HSE predicts that AgBaScTe3 (Pnma, orthorhombic) has a calculated least direct gap of 1.06 eV.

HSE predicts that stannous fluoride (Fm-3m, cubic) has a calculated least direct gap of 4.51 eV and a calculated band gap with spin-orbit coupling of 4.32 eV.